| crystal | space group | case | theory | remark | result |
|---|---|---|---|---|---|
| Sr2Pt2Cd | Immm | - | DFT (PBEsol) | - | DOS near E<sub>F</sub> (about ±0.2 eV) 0.441 states/eV per atom |
| P1 Sn1 Sr1 | - | (001)-cut slab, ca. 9 Å thick, in the ordered crystal's own setting | WC | - | DOS near E<sub>F</sub> (about ±0.2 eV) 0.484 states/eV per atom |
| Sn | - | (110) film, about 12 Å thick, with In for the outermost Sn | DFT-LDA | - | DOS near E<sub>F</sub> (about ±0.2 eV) 0.652 states/eV per atom |
| rhombohedral Pb1 Sb2 Sn1 | R3m, no. 160 | - | DFT (PBEsol) | - | DOS near E<sub>F</sub> (about ±0.2 eV) 0.528 states/eV per atom |
| monoclinic Co1 Fe1 (100) surface | C2/m, no. 12 | film 8.5 angstroms in thickness | PW91 | - | DOS near E<sub>F</sub> (about ±0.2 eV) 0.979 states/eV per atom; spin polarisation in the vicinity of the Fermi level -69.12 %; maximum spin magnetic moment on a single atom 2.852 Bohr magnetons |
| face-centered cubic copper (111) surface | - | film 6.3 angstroms in thickness | rSCAN | doubtful | DOS near E<sub>F</sub> (about ±0.2 eV) 0.337 states/eV per atom |
| monoclinic S4 Sn1 Ti1 | P2/m, no. 10 | 2D sheet, 1-layer slab | DFT (PBE) | - | DOS near E<sub>F</sub> (about ±0.2 eV) 0.132 states/eV per atom |
| rhombohedral Hf<sub>2</sub>CH (11-20) surface | R-3m, no. 166 | film 9.8 angstroms in thickness | DFT (PBE) | - | DOS near E<sub>F</sub> (about ±0.2 eV) 0.512 states/eV per atom |
| tetragonal Be1 Ca1 Pb2 Ti1 (100) surface | P4/nmm, no. 129 | film 9.0 angstroms in thickness | DFT (PBE) | - | DOS near E<sub>F</sub> (about ±0.2 eV) 0.428 states/eV per atom; maximum spin magnetic moment on a single atom 0.000 Bohr magnetons |
| hexagonal Mn3 Sn1 | P6<sub>3</sub>/mmc, no. 194 | - | DFT (PBE) | doubtful | DOS near E<sub>F</sub> (about ±0.2 eV) 0.779 states/eV per atom; spin polarisation in the vicinity of the Fermi level -7.01 % |
| Heusler Co2MnGa | Fm-3m | (110) surface, 6.0 Å film | DFT (PBEsol) | - | DOS near E<sub>F</sub> (about ±0.2 eV) 0.973 states/eV per atom; spin polarisation in the vicinity of the Fermi level 2.65 %; maximum spin magnetic moment on a single atom 3.082 Bohr magnetons |
| orthorhombic Co3 Pd1 (110) surface | Pmmm, no. 47 | film 4.1 angstroms in thickness | DFT (PBEsol) | - | DOS near E<sub>F</sub> (about ±0.2 eV) 1.065 states/eV per atom; spin polarisation in the vicinity of the Fermi level -70.89 %; maximum spin magnetic moment on a single atom 1.881 Bohr magnetons |